We ran r2SCAN on r2SCAN+rVV10 geometries on a C atom (in C6H13S; bonded to 2 H, C and S) of reacted HexSH (split into C6H13S (on Mo) and H (on Mo)) on (110) surface of molybdenum with a 2×1 superstructure of oxygen in threefold hollows at half-monolayer coverage (adsorbed at a surface density of 0.89 × 10¹⁴ per cm²) (remark: other products may be lower) and found that its ground-state QTAIM charge of C is -0.13 e, its q_Bader(C) with the core hole (hole charge included) is -1.07 e and its change in adsorbate Bader electron population from the ground state to the core-hole state (overestimates electron transfer) is 0.68. We ran r2SCAN on r2SCAN+rVV10 geometries on a C atom (bonded to 2 H, C and Si) of intact adsorbed Si(nPr)Cl3 on bare TiN(100) (coverage 0.86 per nm²) (remark: at best metastable, as a reacted form is lower; a bond of the surface opens; the hole is probably overscreened in this small cell) and found that its q_Bader(C) with the core hole (hole charge included) is -1.33 e and its change in adsorbate Bader electron population from the ground state to the core-hole state (overestimates electron transfer) is 0.47. We ran r2SCAN on r2SCAN+rVV10 geometries on a C atom (bonded to 3 H and O; one of 4 alike) of intact adsorbed Sn(OMe)4 on hydroxylated α-Al2O3(0001) surface with 15.3 bridging OH groups per nm² (adsorbed at a surface density of 0.73 × 10¹⁴ per cm²) and found that its ground-state QTAIM charge of C is 0.55 e, its q_Bader(C) with the core hole (hole charge included) is -0.56 e, its change in adsorbate Bader electron population from the ground state to the core-hole state (overestimates electron transfer) is 0.09 and its highest minus lowest initial-state C 1s core-level shift (CLS) among like atoms is 0.21 eV. When a C atom (bonded to O and Mo, and to Si of the surface) of intact adsorbed Mo(CO)6 on Si(100)-p(2×2) (clean, buckled dimers) (adsorbed at a surface density of 0.85 × 10¹⁴ per cm²) is calculated with r2SCAN on r2SCAN+rVV10 geometries (remark: at best metastable, as a reacted form is lower), the ground-state QTAIM charge of C is -0.10 e. When a C atom (in C9H24HfN3; bonded to 2 H, N and C; one of 3 alike) of the adsorbed product of the step N-H* + Hf(NEtMe)4 → N-Hf(NEtMe)3* + HNEtMe on NH2/NH-terminated β-Si3N4(0001) with 6.0 NH2 nm⁻² and 6.0 NH nm⁻² (adsorbed at a surface density of 0.67 × 10¹⁴ per cm²) is calculated with r2SCAN on r2SCAN+rVV10 geometries (remark: the product may have lower forms), the ground-state QTAIM charge of C is 0.41 e, the q_Bader(C) with the core hole (hole charge included) is -0.74 e, the change in adsorbate Bader electron population from the ground state to the core-hole state (overestimates electron transfer) is 0.12 and the highest minus lowest initial-state C 1s core-level shift (CLS) among like atoms is 0.28 eV. We ran r2SCAN on r2SCAN+rVV10 geometries on a C atom (bonded to H, 2 C and La; one of 15 alike) of intact adsorbed LaCp3 on α-cristobalite SiO2(101) surface with 4.9 single silanol groups per nm² (adsorbed at a surface density of 0.61 × 10¹⁴ per cm²) and found that its ground-state QTAIM charge of C is -0.21 e and its highest minus lowest initial-state C 1s core-level shift (CLS) among like atoms is 0.27 eV. When a C atom (in CO; bonded to O, and to 3 Ru of the surface) of reacted tricarbonyl(1,3-cyclohexadiene)ruthenium (split into C8H8O2Ru (on Ru) and CO (on Ru)) on bare Ru(0001) surface (adsorbed at a surface density of 0.99 × 10¹⁴ per cm²) is calculated with r2SCAN on r2SCAN+rVV10 geometries (remark: other products may be lower), the ground-state QTAIM charge of C is 0.63 e, the q_Bader(C) with the core hole (hole charge included) is -0.05 e and the change in adsorbate Bader electron population from the ground state to the core-hole state (overestimates electron transfer) is 1.16. When a C atom (in C4F6; bonded to F and 2 C; one of 2 alike) of reacted octafluorocyclobutane (split into C4F6 (on Ta) and 2 × F (on Ta)) on clean c-TaN(100) with a distorted structure (adsorbed at a surface density of 0.65 × 10¹⁴ per cm²) is calculated with r2SCAN on r2SCAN+rVV10 geometries (remark: the thin slab distorts; the surface is metastable, as it has a lower form; other products may be lower), the ground-state QTAIM charge of C is 0.75 e, the q_Bader(C) with the core hole (hole charge included) is -0.33 e and the change in adsorbate Bader electron population from the ground state to the core-hole state (overestimates electron transfer) is 0.99. We ran r2SCAN on r2SCAN+rVV10 geometries on a C atom (bonded to 3 F and I) of gaseous trifluoroiodomethane (CF3I) (free molecule) and found that its ground-state QTAIM charge of C is 1.84 e and its q_Bader(C) with the core hole (hole charge included) is 0.95 e. We ran r2SCAN on r2SCAN+rVV10 geometries on a C atom (in C4H12NSi; bonded to 3 H and Si; one of 2 alike) of reacted SiMe3(NMe2) (split into C4H12NSi (on Ir and O) and CH3 (on O)) on Ir(111)-(2×2)-O (θ = 1/4, fcc sites) (adsorbed at a surface density of 0.98 × 10¹⁴ per cm²) (remark: other products may be lower; the hole is probably overscreened in this small cell) and found that its q_Bader(C) with the core hole (hole charge included) is -1.44 e and its change in adsorbate Bader electron population from the ground state to the core-hole state (overestimates electron transfer) is 0.34. We ran r2SCAN on r2SCAN+rVV10 geometries on a C atom (bonded to H and 2 C, and to W of the surface; C-C 1.44 to 1.46 Å, C-surface W 2.51 Å) of intact adsorbed pyridine on bare W(110) (coverage 0.88 per nm²) and found that its ground-state QTAIM charge of C is -0.26 e, its q_Bader(C) with the core hole (hole charge included) is -1.24 e and its change in adsorbate Bader electron population from the ground state to the core-hole state (overestimates electron transfer) is 0.84. We ran r2SCAN on r2SCAN+rVV10 geometries on a C atom (bonded to 3 H and C; one of 4 alike) of gaseous tetraethylgermane (GeEt4) (free molecule) and found that its ground-state QTAIM charge of C is 0.00 e and its q_Bader(C) with the core hole (hole charge included) is -1.10 e. When a C atom (bonded to H, 2 C and Mg; one of 3 alike) of intact adsorbed MgCp2 on bare CoSi2(111), ending in a Si-Co-Si trilayer (coverage 0.91 per nm²) is calculated with r2SCAN on r2SCAN+rVV10 geometries (remark: partly dissociated, with a bond stretched by over 18%), the ground-state QTAIM charge of C is -0.12 e, the q_Bader(C) with the core hole (hole charge included) is -1.32 e, the change in adsorbate Bader electron population from the ground state to the core-hole state (overestimates electron transfer) is 0.65 and the highest minus lowest initial-state C 1s core-level shift (CLS) among like atoms is 0.27 eV. When interstitial C in Rh in Fm-3m (most stable site, C next to 6 Rh) is calculated with r2SCAN, the C Bader charge is -0.56 e and the QTAIM atomic basin volume of C is 6.4 Å³. When a C atom (bonded to 3 H and Si; one of 3 alike) of intact adsorbed SiMe3(OEt) on amorphous HfO2 with a surface OH density of 6.7 nm⁻² (adsorbed at a surface density of 0.84 × 10¹⁴ per cm²) is calculated with r2SCAN on r2SCAN+rVV10 geometries (remark: one small patch, and a learned potential made the glass), the ground-state QTAIM charge of C is -0.73 e, the q_Bader(C) with the core hole (hole charge included) is -1.43 e, the change in adsorbate Bader electron population from the ground state to the core-hole state (overestimates electron transfer) is 0.09 and the highest minus lowest initial-state C 1s core-level shift (CLS) among like atoms is 0.41 eV. When a C atom (in C4H9O; bonded to 3 H and C) of reacted butanal (turned into C4H9O (with H from the slab, on Si)) on Si0.5Ge0.5(100)-(2×1), with one H on each dimer atom (coverage 0.82 per nm²) is calculated with r2SCAN on r2SCAN+rVV10 geometries (remark: one random arrangement of the alloy; other products may be lower), the ground-state QTAIM charge of C is 0.09 e, the q_Bader(C) with the core hole (hole charge included) is -1.08 e and the change in adsorbate Bader electron population from the ground state to the core-hole state (overestimates electron transfer) is 0.08. We ran r2SCAN on r2SCAN+rVV10 geometries on a C atom (bonded to H, 2 C and Ni; one of 2 alike) of intact adsorbed NiCp2 on clean RuAl(110) surface (adsorbed at a surface density of 1.00 × 10¹⁴ per cm²) (remark: partly dissociated, with a bond stretched by over 18%) and found that its ground-state QTAIM charge of C is -0.18 e, its q_Bader(C) with the core hole (hole charge included) is -1.23 e, its change in adsorbate Bader electron population from the ground state to the core-hole state (overestimates electron transfer) is 0.84 and its highest minus lowest initial-state C 1s core-level shift (CLS) among like atoms is 0.25 eV. When a C atom (bonded to H and 2 O, and to Si of the surface) of intact adsorbed HCOOH on clean (001)-oriented C54 TiSi2 surface (adsorbed at a surface density of 0.64 × 10¹⁴ per cm²) is calculated with r2SCAN on r2SCAN+rVV10 geometries (remark: the thin slab distorts; the surface is metastable, as it has a lower form), the ground-state QTAIM charge of C is 0.37 e, the q_Bader(C) with the core hole (hole charge included) is -0.29 e and the change in adsorbate Bader electron population from the ground state to the core-hole state (overestimates electron transfer) is 0.49. We ran r2SCAN on r2SCAN+rVV10 geometries on a C atom (bonded to 2 H and 2 C; C-C 1.52 to 1.53 Å) of gaseous butylamine (BuNH2) (free molecule) and found that its ground-state QTAIM charge of C is -0.04 e and its q_Bader(C) with the core hole (hole charge included) is -1.06 e. When substitutional C on the Ga sublattice at an anti-phase boundary on (110) in gallium(III) arsenide (GaAs) in F-43m (with an in-plane translation away from the ideal structure, q = +1) is calculated with r2SCAN (VASP), the Bader charge of C at the site nearest the fault plane is -0.9 e, the d_min(C–As) at the site closest to the fault plane is 2.099 angstrom, the distance of the C atom from its nominal position when occupying the site nearest the fault plane is 0.06 angstrom, the net atomic charge of C from Bader analysis, far from the fault is -0.8 e, the shortest C–As bond length far from the fault is 2.106 angstrom and the off-center displacement of C far from the fault is 0.02 angstrom. When a C atom (bonded to O and 2 C) of intact adsorbed hexafluoroacetylacetone (enol) on amorphous InGaZnO4 with a surface OH density of 6.9 nm⁻² (adsorbed at a surface density of 0.86 × 10¹⁴ per cm²) is calculated with r2SCAN on r2SCAN+rVV10 geometries (remark: one small patch, and a learned potential made the glass; the surface is metastable, as it has a lower form; at best metastable, as a reacted form is lower; a bond of the surface opens), the ground-state QTAIM charge of C is 0.56 e, the q_Bader(C) with the core hole (hole charge included) is -0.53 e and the change in adsorbate Bader electron population from the ground state to the core-hole state (overestimates electron transfer) is 0.23. When a C atom (in CO; bonded to O, and to 3 Cu of the surface) of reacted Fe(CO)5 (split into C4FeO4 (on Cu) and CO (on Cu)) on bare Cu(111) surface (adsorbed at a surface density of 1.14 × 10¹⁴ per cm²) is calculated with r2SCAN on r2SCAN+rVV10 geometries (remark: other products may be lower), the ground-state QTAIM charge of C is 0.73 e, the q_Bader(C) with the core hole (hole charge included) is 0.04 e and the change in adsorbate Bader electron population from the ground state to the core-hole state (overestimates electron transfer) is 1.17. We ran r2SCAN on the Va_S–C_S pair in 2H-tungsten disulphide (2H polytype, at the measured lattice, charge 0, atom: C with 3 W at 1.97 Å, part of the defect) and found that its C Bader charge q (ground state) is -1.24 e. We ran r2SCAN on r2SCAN+rVV10 geometries on a C atom (bonded to O and 3 C) of gaseous 1-methoxy-2-methyl-2-propanol (Hmmp) (free molecule) and found that its ground-state QTAIM charge of C is 0.58 e and its q_Bader(C) with the core hole (hole charge included) is -0.55 e. We ran r2SCAN on r2SCAN+rVV10 geometries on a C atom (in C2H3O2; bonded to 2 O and C, and to La of the surface) of reacted acetic acid (split into C2H3O2 (on La) and H (on O)) on bare hexagonal La2O3(0001) (coverage 0.83 per nm²) (remark: other products may be lower; a little less sure, as it converged slowly) and found that its q_Bader(C) with the core hole (hole charge included) is 0.43 e and its change in adsorbate Bader electron population from the ground state to the core-hole state (overestimates electron transfer) is 0.22. We ran r2SCAN on the Va_O–C_O pair in m-zirconium oxide (charge 0, on the O site with 3 Zr at 2.05 to 2.16 Å and the O site with 4 Zr at 2.15 to 2.27 Å, atom: C with 4 Zr at 2.09 to 2.26 Å and 1 O at 2.71 Å, part of the defect) and found that its C Bader charge q (ground state) is -1.87 e.